Computed values

r2SCAN meta-GGA gives an In atom (bonded to 6 O; 3.71 Å from the defect) at an O vacancy (charge +2; the missing O was bonded to 2 Ga and 2 Zn; nearest metals Ga at 1.9 Å, Zn at 2.4 Å, Ga at 2.4 Å, Zn at 2.5 Å and Zn at 3.6 Å) in amorphous 2:1:3 indium-gallium-zinc oxide (remark: such values missed their lab check, which had only other elements; a learned potential made the glass; includes a lasting rearrangement of the glass) a ¹¹⁵In nuclear quadrupole coupling constant (C_Q) of -186 MHz and a η (EFG) of 0.47.
HSE06 on r²SCAN geometries predicts that an O atom (bonded to 2 Ga and 2 Zn; 3.88 Å from the defect) at interstitial H (charge +1; as a hydroxyl; nearest metals Ga at 2.3 Å, Ga at 2.4 Å, Zn at 2.5 Å, Zn at 2.9 Å and Ga at 3.1 Å) in amorphous 1:3:2 indium-gallium-zinc oxide (remark: such values missed their lab check; a learned potential made the glass; includes a lasting rearrangement of the glass) has a ¹⁷O QCC (C_Q) of 3.17 MHz.
r²SCAN+rVV10 gives WCl₆(ads) on bare monoclinic-phase HfO₂(1̄11) (undissociated, 0.76 molecules/nm²) (remark: at best metastable, as a reacted form is lower in r2SCAN+rVV10; a bond of the surface opens) a surface deformation energy of 2.63 eV, a deformation energy of the adsorbate of 3.48 eV, a ΔE_int of the deformed adsorbate and slab of -7.82 eV and a dispersion component of the adsorption energy from the nonlocal correlation functional of -0.73 eV.
r2SCAN meta-GGA predicts that a •N≡Ga3 dangling bond with an added F, near the interface of SiO₂ on polar-face Al₀.₂₅Ga₀.₇₅N (SiO₂/Al₀.₂₅Ga₀.₇₅N interface 2, nitrogen-polar (0001̄) orientation of the Al₀.₂₅Ga₀.₇₅N, 1.1 Å into the Al₀.₂₅Ga₀.₇₅N) (remark: one site in one model; one charge is only metastable; a lower structure may be missing; the carrier is trapped on other atoms nearby; the same calculation in HSE06 missed its lab check) has a +2/+1 CTL relative to the Al₀.₂₅Ga₀.₇₅N VBM of -0.85 eV.
r²SCAN on HSE06 geometries predicts that the complex formed by Zr on the Al site and Zr on the Al site in sapphire (Al₂O₃) (charge -1, spin 1/2, about Ci symmetry, nucleus: Al with 6 O at 1.74 to 2.05 Å, 3.33 Å from the atom with the most spin, mean of 2 alike) has a ²⁷Al C_Q of -9.89 MHz and a local spin population from Voronoi analysis of 0.003 electrons.
r²SCAN+rVV10 gives isolated germanium adatom on an unsupported 2H-MoSe₂ monolayer a charge state with the lowest formation energy at midgap E_F of 0.00 e.
PBEsol on HSE06 geometries predicts that Ni on the Ti site in tetragonal SrTiO₃ (charge -1, spin 1/2, about C1 symmetry, nucleus: Ni with 6 O at 1.90 to 2.06 Å, part of the defect and with the most spin) (remark: some of the distortion may be the host's own) has a local spin population from Voronoi analysis of 0.750 electrons.
r2SCAN meta-GGA gives the complex formed by C on the O site and Ga on the Hf site in HfZrO₄ (Pc, No. 7) (polar orthorhombic phase, Hf and Zr in alternate (001) planes, charge +3, at a 3-fold site of O, C1 symmetry, local vibrational mode: the 2nd highest of 4) (remark: the structure may be metastable in r2SCAN) a mode kinetic energy fraction on the defect C of 0.64, a squared amplitude of the normalised mass-weighted eigenvector on one O atom at a distance of 1.40 Å from the defect C of 0.20 and a squared amplitude of the normalised mass-weighted eigenvector on one O atom at a distance of 1.43 Å from the defect C of 0.06.